Formula	Symmetry	Method	Result
Y11Ag4In9	Cmmm, No. 65	r2SCAN	Bader partial charge averaged over Y sites 1.51 e; Bader partial charge averaged over Ag sites -1.46 e; Bader partial charge averaged over In sites -1.19 e
Ba2RhSn2	C2/m, No. 12	r2SCAN	R at λ = 450 nm 39 %; R at λ = 550 nm 42 %; R at λ = 633 nm 43 %; R at λ = 650 nm 44 %
BaV(SO4)2	R-3, No. 148	r2SCAN+U	V NQCC (absolute value) 0.754 MHz; highest-frequency V NQR line 0.162 MHz; zz component of the S electric-field-gradient tensor in its principal axis system -0.25 ×10²¹ V/m²; ηQ(S) 0.00; S NQCC (absolute value) 0.415 MHz; highest-frequency S NQR line 0.207 MHz
CsLiTcI6	P312, No. 149	r2SCAN+rVV10	ηQ(Tc) 0.51; Tc NQCC (absolute value) 0.339 MHz; highest-frequency Tc NQR line 0.055 MHz; zz component of the I electric-field-gradient tensor in its principal axis system 49.9 ×10²¹ V/m²; ηQ(I) 0.12; I NQCC (absolute value) 830 MHz
C14H12O2	P-1, No. 2	r2SCAN+rVV10	average volume per atom 8.7 Å3/atom
TlMnCrS3	P21/m	r2SCAN	electron effective mass 1.20 mₑ
LiSnF3	R3m, No. 160	r2SCAN	mean Bader atomic volume of lithium 3.0 Å^3; mean Bader atomic volume of tin 21.4 Å^3; mean Bader atomic volume of fluorine 14.2 Å^3
HfTa5Mn4	P4/mmm	r2SCAN	Bader partial charge averaged over Hf sites 0.76 e; Bader partial charge averaged over Ta sites 0.44 e; Bader partial charge averaged over Mn sites -0.74 e
Na2ScInS4	P2/m	r2SCAN	electron effective mass 0.48 mₑ
AuIn3Ga3Ge2	P-62m, No. 189	r2SCAN	total DOS at the Fermi energy calculated with SOC 0.34 per eV per atom
SmNiGe2	Cmcm, No. 63	r2SCAN	Sm 5d orbital occupancy per atom 2.3; occupied Sm 5d band center relative to the Fermi level -2.77 eV; Ni 3d orbital occupancy per atom 8.9; occupied Ni 3d band center relative to the Fermi level -2.35 eV; Ge 4s orbital occupancy per atom 1.4; occupied Ge 4s band center relative to the Fermi level -9.14 eV
Ba2YS3	P-3m1	r2SCAN+rVV10	Y–S nearest-neighbor distance 2.83 Å; Ba–S nearest-neighbor distance 3.09 Å